At the optB88-vdW//rev-vdW-DF2 level, the reaction SiF3CH3* → SiF2CH3* + F* on Si-terminated Mo5Si3(110) (remark: not checked against measurements) shows a reaction energy at infinite separation of the adsorbed species of -0.12 eV. According to HSE06-D3(BJ)//r2SCAN+rVV10 with a CCSD(T) cluster correction, the etch step (*Si)Ge(OH)3 + H2O(g) → *SiH + Ge(OH)4(g) (H2O breaking the last Ge-Si back bond; once the site has reacted with 2 H2O) on Si0.5Ge0.5(100)-(2×1), with one H on each dimer atom (at the Ge that starts bonded to O at 1.78, O at 1.79, O at 1.80 and Si at 2.39 Å, whose 2.39 Å bond breaks, 1.22 nm² cell) (remark: not checked against measurements; may include the relief of strain in an etched pit; one random arrangement of the alloy) has a reaction energy ΔEr (free reactants → free products) of 0.00 eV, an E(adsorbed products) − E(separated reactants) of -0.52 eV and an E_des of the gaseous product of 0.51 eV. According to RPBE//rev-vdW-DF2, CCHCHCHCHC(ads) → CCHCHCHCC(ads) + H(ads) on the Ir(100) surface (remark: not checked against measurements) has a reaction energy at infinite separation of the adsorbed species of -0.28 eV. At the RPBE//rev-vdW-DF2 level, the elementary step SiI3N(CH3)2* → N(CH3)2* + SiI3* over the Si termination of hexagonal MoSi2(10-11) (remark: not checked against measurements; the surface itself rearranges; an adsorbate has partly split) shows a reaction energy at infinite separation of the adsorbed species of -0.44 eV. At the r2SCAN+rVV10//rev-vdW-DF2 level, dissociation of adsorbed SiHCl3 into SiHCl2* and Cl* on the Ni/Si-terminated (111) surface of NiSi at an EtCp precoverage of 1.9 nm⁻² (cell cross-section 1.54 nm^2) (remark: not checked against measurements) shows a reaction energy at infinite separation of the adsorbed species of -1.64 eV. According to rev-vdW-DF2, CH3CCH* → CH3CC* + H* on Al/Cu-terminated θ-CuAl2(101) (remark: not checked against measurements) has a reaction energy at infinite separation of the adsorbed species of 0.72 eV. At the HSE06-D3(BJ)//r2SCAN+rVV10 level, the etch step F2(g) → F (on 1 O and 2 Ti) + F (on 1 Ti), with the surface's Ti-O parted (F2 breaking its F-F bond) on bare TiO2 anatase (001) (1.28 nm^2 surface supercell) (remark: not checked against measurements; the surface is metastable, as it has a lower form) shows an energy of the product relative to the separated reactants of -3.47 eV. At the RPBE//rev-vdW-DF2 level, the reaction Co(CH2CHCH2)* → Co* + CH2CHCH2* on Co/Si-terminated CoSi2(110) (remark: this method puts whole depositions too far uphill) shows a reaction energy at infinite separation of the adsorbed species of -0.46 eV.